Computed values

We ran scalar-relativistic r2SCAN on a pair of neutral Ga and Hf atoms in vacuum (interaction energy as a fraction of the bare internuclear repulsion, lowest state identified) (remark: not checked against measurements; lacks spin-orbit coupling, which matters here) and found that its screening function (1.6 Å apart) is 0.000571, its screening function (1.8 Å apart) is 0.000237, its screening function (2 Å apart) is 5.67e-05, its screening function (2.2 Å apart) is -4.9e-05 and its screening function (2.4 Å apart) is -0.000112.
When a pair of neutral Ar and Rh atoms in vacuum (interaction energy as a fraction of the bare internuclear repulsion, lowest state identified) is calculated with scalar-relativistic r2SCAN (remark: not checked against measurements), the screening function (0.25 Å apart) is 0.184, the screening function (0.3 Å apart) is 0.147, the screening function (0.35 Å apart) is 0.119, the screening function (0.4 Å apart) is 0.0941, the screening function (0.45 Å apart) is 0.0760 and the screening function (0.5 Å apart) is 0.0623.
We ran scalar-relativistic r2SCAN on a pair of neutral Te and W atoms in vacuum (interaction energy as a fraction of the bare internuclear repulsion, lowest state identified) (remark: not checked against measurements) and found that its screening function (0.4 Å apart) is 0.0603, its screening function (0.45 Å apart) is 0.0469, its screening function (0.5 Å apart) is 0.0372, its screening function (0.6 Å apart) is 0.0244, its screening function (0.7 Å apart) is 0.0163 and its screening function (0.8 Å apart) is 0.0110.
We ran scalar-relativistic r2SCAN on a pair of neutral V and Au atoms in vacuum (interaction energy as a fraction of the bare internuclear repulsion, lowest state identified) (remark: not checked against measurements) and found that its screening function (0.3 Å apart) is 0.116, its screening function (0.35 Å apart) is 0.0903, its screening function (0.4 Å apart) is 0.0704, its screening function (0.45 Å apart) is 0.0556, its screening function (0.5 Å apart) is 0.0447 and its screening function (0.6 Å apart) is 0.0296.
When a pair of neutral Al and Re atoms in vacuum (interaction energy as a fraction of the bare internuclear repulsion, lowest state identified) is calculated with scalar-relativistic r2SCAN (remark: not checked against measurements), the screening function (0.25 Å apart) is 0.163, the screening function (0.3 Å apart) is 0.125, the screening function (0.35 Å apart) is 0.0973, the screening function (0.4 Å apart) is 0.0774, the screening function (0.45 Å apart) is 0.0622 and the screening function (0.5 Å apart) is 0.0500.
When a pair of neutral As and Mo atoms in vacuum (interaction energy as a fraction of the bare internuclear repulsion, lowest state identified) is calculated with scalar-relativistic r2SCAN (remark: not checked against measurements), the screening function (2.2 Å apart) is -0.000281.
We ran scalar-relativistic r2SCAN on a pair of neutral Ca and Sn atoms in vacuum (interaction energy as a fraction of the bare internuclear repulsion, lowest state identified) (remark: not checked against measurements) and found that its screening function (0.25 Å apart) is 0.179, its screening function (0.3 Å apart) is 0.141, its screening function (0.35 Å apart) is 0.111, its screening function (0.4 Å apart) is 0.0893, its screening function (0.45 Å apart) is 0.0729 and its screening function (0.5 Å apart) is 0.0606.
We ran scalar-relativistic r2SCAN on a pair of neutral In and Pb atoms in vacuum (interaction energy as a fraction of the bare internuclear repulsion, lowest state identified) (remark: not checked against measurements; lacks spin-orbit coupling, which matters here) and found that its screening function (1.2 Å apart) is 0.00302, its screening function (1.3 Å apart) is 0.00212, its screening function (1.4 Å apart) is 0.00148, its screening function (1.5 Å apart) is 0.00103, its screening function (1.6 Å apart) is 0.000712 and its screening function (1.8 Å apart) is 0.000326.
When a pair of neutral O and Ar atoms in vacuum (interaction energy as a fraction of the bare internuclear repulsion, lowest state identified) is calculated with scalar-relativistic r2SCAN (remark: not checked against measurements), the screening function (0.1 Å apart) is 0.515, the screening function (0.125 Å apart) is 0.452, the screening function (0.15 Å apart) is 0.401, the screening function (0.2 Å apart) is 0.318, the screening function (0.25 Å apart) is 0.251 and the screening function (0.3 Å apart) is 0.200.
When an isolated pair of neutral Cd and La atoms (lowest electronic state found, the interaction energy over the bare nuclei's repulsion) is calculated with scalar-relativistic r2SCAN (remark: not checked against measurements), the screening function (0.8 Å apart) is 0.0148, the screening function (0.9 Å apart) is 0.0104 and the screening function (1 Å apart) is 0.00725.
When a pair of neutral Cl and Ba atoms in vacuum (interaction energy as a fraction of the bare internuclear repulsion, lowest state identified) is calculated with scalar-relativistic r2SCAN (remark: not checked against measurements), the screening function (0.25 Å apart) is 0.178, the screening function (0.3 Å apart) is 0.140, the screening function (0.35 Å apart) is 0.110, the screening function (0.4 Å apart) is 0.0884, the screening function (0.45 Å apart) is 0.0724 and the screening function (0.5 Å apart) is 0.0603.
We ran scalar-relativistic r2SCAN on an isolated pair of neutral Fe and Ru atoms (lowest electronic state found, the interaction energy over the bare nuclei's repulsion) (remark: not checked against measurements) and found that its screening function (1.2 Å apart) is 0.00245, its screening function (1.3 Å apart) is 0.00145, its screening function (1.4 Å apart) is 0.000813, its screening function (1.5 Å apart) is 0.000415, its screening function (1.6 Å apart) is 0.000126 and its screening function (1.8 Å apart) is -0.000158.
We ran scalar-relativistic r2SCAN on a pair of neutral Se and Re atoms in vacuum (interaction energy as a fraction of the bare internuclear repulsion, lowest state identified) (remark: not checked against measurements) and found that its screening function (0.35 Å apart) is 0.0832, its screening function (0.4 Å apart) is 0.0649, its screening function (0.45 Å apart) is 0.0515, its screening function (0.5 Å apart) is 0.0410, its screening function (0.6 Å apart) is 0.0257 and its screening function (0.7 Å apart) is 0.0167.
We ran scalar-relativistic r2SCAN on a pair of neutral Zr and Xe atoms in vacuum (interaction energy as a fraction of the bare internuclear repulsion, lowest state identified) (remark: not checked against measurements) and found that its screening function (0.8 Å apart) is 0.0163, its screening function (0.9 Å apart) is 0.0118 and its screening function (1 Å apart) is 0.00884.
We ran scalar-relativistic r2SCAN on a pair of neutral Cu and Re atoms in vacuum (interaction energy as a fraction of the bare internuclear repulsion, lowest state identified) (remark: not checked against measurements) and found that its screening function (0.35 Å apart) is 0.0857, its screening function (0.4 Å apart) is 0.0661, its screening function (0.45 Å apart) is 0.0519, its screening function (0.5 Å apart) is 0.0414, its screening function (0.6 Å apart) is 0.0264 and its screening function (0.7 Å apart) is 0.0167.
When an isolated pair of neutral O and Ag atoms (lowest electronic state found, the interaction energy over the bare nuclei's repulsion) is calculated with scalar-relativistic r2SCAN (remark: not checked against measurements), the screening function (0.2 Å apart) is 0.263, the screening function (0.25 Å apart) is 0.204, the screening function (0.3 Å apart) is 0.160, the screening function (0.35 Å apart) is 0.128, the screening function (0.4 Å apart) is 0.104 and the screening function (0.45 Å apart) is 0.0858.
When a pair of neutral Cl and Ar atoms in vacuum (interaction energy as a fraction of the bare internuclear repulsion, lowest state identified) is calculated with scalar-relativistic r2SCAN (remark: not checked against measurements), the screening function (1 Å apart) is 0.0196, the screening function (1.1 Å apart) is 0.0139, the screening function (1.2 Å apart) is 0.0100, the screening function (1.3 Å apart) is 0.00741, the screening function (1.4 Å apart) is 0.00572 and the screening function (1.5 Å apart) is 0.00436.
When an isolated pair of neutral Zr and Bi atoms (lowest electronic state found, the interaction energy over the bare nuclei's repulsion) is calculated with scalar-relativistic r2SCAN (remark: not checked against measurements), the screening function (0.8 Å apart) is 0.0127, the screening function (0.9 Å apart) is 0.00882 and the screening function (1 Å apart) is 0.00628.
When an isolated pair of neutral Ge and Tc atoms (lowest electronic state found, the interaction energy over the bare nuclei's repulsion) is calculated with scalar-relativistic r2SCAN (remark: not checked against measurements), the screening function (0.3 Å apart) is 0.131, the screening function (0.35 Å apart) is 0.103, the screening function (0.4 Å apart) is 0.0814, the screening function (0.45 Å apart) is 0.0660, the screening function (0.5 Å apart) is 0.0536 and the screening function (0.6 Å apart) is 0.0337.
When a pair of neutral P and Fe atoms in vacuum (interaction energy as a fraction of the bare internuclear repulsion, lowest state identified) is calculated with scalar-relativistic r2SCAN (remark: not checked against measurements), the screening function (1.8 Å apart) is -0.000601 and the screening function (2 Å apart) is -0.000915.
We ran scalar-relativistic r2SCAN on a pair of neutral H and F atoms in vacuum (interaction energy as a fraction of the bare internuclear repulsion, lowest state identified) (remark: not checked against measurements) and found that its screening function (0.05 Å apart) is 0.745, its screening function (0.07 Å apart) is 0.673, its screening function (0.1 Å apart) is 0.586, its screening function (0.125 Å apart) is 0.525, its screening function (0.15 Å apart) is 0.470 and its screening function (0.2 Å apart) is 0.373.
We ran scalar-relativistic r2SCAN on an isolated pair of neutral Pd and Sb atoms (lowest electronic state found, the interaction energy over the bare nuclei's repulsion) (remark: not checked against measurements) and found that its screening function (1.4 Å apart) is 0.00181, its screening function (1.5 Å apart) is 0.00120, its screening function (1.6 Å apart) is 0.000771, its screening function (1.8 Å apart) is 0.000248, its screening function (2 Å apart) is -1.47e-06 and its screening function (2.2 Å apart) is -0.000107.
We ran scalar-relativistic r2SCAN on a pair of neutral Cs and Pt atoms in vacuum (interaction energy as a fraction of the bare internuclear repulsion, lowest state identified) (remark: not checked against measurements) and found that its screening function (0.4 Å apart) is 0.0583, its screening function (0.45 Å apart) is 0.0458, its screening function (0.5 Å apart) is 0.0368, its screening function (0.6 Å apart) is 0.0246, its screening function (0.7 Å apart) is 0.0166 and its screening function (0.8 Å apart) is 0.0114.
We ran scalar-relativistic r2SCAN on an isolated pair of neutral Al and Nb atoms (lowest electronic state found, the interaction energy over the bare nuclei's repulsion) (remark: not checked against measurements) and found that its screening function (0.5 Å apart) is 0.0692, its screening function (0.6 Å apart) is 0.0462, its screening function (0.7 Å apart) is 0.0327, its screening function (0.8 Å apart) is 0.0242, its screening function (0.9 Å apart) is 0.0183 and its screening function (1 Å apart) is 0.0136.